In the lab, unstrained O5Ta2 (phase not stated) shows a band gap of 4.0 eV.
Q: What does HISS give for B-O₅Ta₂ (C2/c, no. 15) ((001) plane strained biaxially by -1.5%, remaining dimensions unchanged)?
A: The calculated E_gap is 5.62 eV.

Task: estimate the Stillinger-Weber (force field) result for Cd₂Hg₂S₃Se (C2, no. 5).
Answer: isotropic aggregate VS 2.153 km s⁻¹ and Debye characteristic temperature from elastic data 242.3 K

Task: estimate the r²SCAN result for F₃Li₂Rb (I4/mmm, no. 139) (remark: doubtful).
Answer: directionally averaged hole effective mass (harmonic mean) 2.307 mₑ

Q: What does HSE03 give for TaWAl2 (Pm)?
A: The cell volume per atom is 15.9 Å³/atom.

Task: estimate the r²SCAN result for AlAs₂In₅N₄ (P3m1, no. 156).
Answer: frequency of the lowest Γ-point optical mode (negative values denote imaginary frequencies) 25.45 cm-1

Q: What does r²SCAN give for Ag₂AuCl₆K₃ (C2/m, no. 12) (remark: doubtful)?
A: The directionally averaged hole effective mass (harmonic mean) is 3.421 mₑ.

Q: What does OFR2 give for Si2N2O (Cmc21) (-1.6% biaxial strain in the (100) plane)?
A: The elastic strain energy is 5.310 meV/atom and the mean in-plane stress (negative in compression) is -4.192 GPa.

Q: What does SevenNet-0 (machine-learned potential) give for Ba₃O₇Sr₄ (Immm, no. 71) (under uniaxial strain of -1.2% in the [001] direction)?
A: The elastic strain energy is 0.838 meV/atom and the longitudinal stress in uniaxial tension (+) or compression (−) is -1.145 GPa.

Q: What does r²SCAN give for Tl2PtCl6 (Fm-3m)?
A: The heat of formation is -0.99 eV/atom.

Task: estimate the PET-OMAD-S (machine-learned potential) result for SiSn (Pmma, no. 51).
Answer: Debye characteristic temperature from elastic data 260.9 K

Q: What does HSE06 give for MoS₃SeTi (Cm, no. 8) (remark: doubtful: it includes the strain energy of another functional's geometry)?
A: The heat of formation is -0.92 eV/atom.

Q: What does HSE06 give for Ba5Bi2O2 (P4/mmm)?
A: The calculated E_gap is 0.72 eV.

Task: estimate the BLYP+U result for Cu₂InO₂ScTe₂ (P4mm, no. 99).
Answer: cell volume per atom 20.1 Å³/atom

Task: estimate the rMS-RPBEl result for MoTaW₄ (P3̄m1, no. 164).
Answer: heat of formation -0.08 eV/atom

Task: estimate the GGA-PBEsol result for K2Li2HfSe4 (C2/m).
Answer: Debye characteristic temperature from elastic data 247.0 K

Task: estimate the PET-OMAD-S (machine-learned potential) result for gamma-AlTi (P4/mmm, no. 123) ([001]–[110] shear strain: +3.6%).
Answer: frequency of the lowest Γ-point optical mode (negative values denote imaginary frequencies) 258.6 cm-1

Task: estimate the vdW-DF2 result for Br₆Cu₂Sn (R3̄, no. 148) (at 4 GPa).
Answer: frequency of the lowest Γ-point optical mode (negative values denote imaginary frequencies) 47.19 cm-1

Q: What does r²SCAN give for CdPt₂ (P3̄m1, no. 164)?
A: The density is 17.05 g cm⁻³, the mean nearest-neighbor separation is 2.820 Å, the a is 2.866 Å, the unit cell dimension c is 6.880 Å and the average Cd-site bond length (12 nearest neighbors) is 2.843 Å.

Task: estimate the GGA-PBEsol result for BaBrI (P4/nmm, no. 129).
Answer: average electronic part of the relative permittivity 4.221, n_avg (long-wavelength limit, mean over directions) 2.054 and ne − no 0.020

Q: What does r²SCAN give for CdN₂Ta (P4/mmm, no. 123)?
A: The in-plane ρ0 × λ (⊥ c) is 11.56 10⁻¹⁶ Ω m² and the ρ0 × λ (∥ c) is 14.95 10⁻¹⁶ Ω m².

Task: estimate the LDA result for HfMoNi₆ (P6̄m2, no. 187).
Answer: density of states within about 0.2 eV of the Fermi energy 0.737 states/eV per atom

Task: estimate the HSE06 result for Cl₄CsK₃ (Cmmm, no. 65).
Answer: calculated E_gap 6.18 eV

Q: What does optB88-vdW give for AlGeNi (F4̄3m, no. 216)?
A: The density of states within about 0.2 eV of the Fermi energy is 0.354 states/eV per atom and the mean Fermi speed is 8.742 10⁵ m/s.

Q: What does HSE03 give for AlCZr₂ (C2/m, no. 12)?
A: The cell volume per atom is 17.2 Å³/atom.

Task: estimate the GGA-PBEsol result for Al₂AsIn₂P₃ (R3m, no. 160) (uniaxial [0001] strain of +2%, laterally clamped) (remark: doubtful).
Answer: static dielectric constant κ 13.0

Task: estimate the N12 result for CaF₆Mn (R3̄m, no. 166).
Answer: electron band mass 5.07 mₑ

Task: estimate the r²SCAN result for FeLa₂MnO₆ (R3̄, no. 148).
Answer: frequency of the lowest Γ-point optical mode (negative values denote imaginary frequencies) 70.33 cm-1

Q: What does SCAN+rVV10 give for BaHN (Pnma, no. 62)?
A: The cell volume per atom is 17.1 Å³/atom.

Q: What does GGA-PBEsol give for Al₂AsIn₂N₂P (Pmm2, no. 25) (+1% (100) biaxial strain)?
A: The density of states within about 0.2 eV of the Fermi energy is 0.227 states/eV per atom, the elastic strain energy is 1.420 meV/atom and the mean in-plane stress (negative in compression) is 1.260 GPa.

Q: What does HSE06 give for Ba2SeTe (R-3m) (on the lattice of Pb2SeTe)?
A: The calculated direct gap Eg,dir is 1.988 eV.

Task: estimate the GGA-PBEsol result for AuO₂Sr (C2/m, no. 12).
Answer: static dielectric constant κ 15.2

Q: What does PET-MAD-S 1.6 (machine-learned potential) give for MoRu₉W₂ (P3̄m1, no. 164)?
A: The frequency of the lowest Γ-point optical mode (negative values denote imaginary frequencies) is 71.90 cm-1.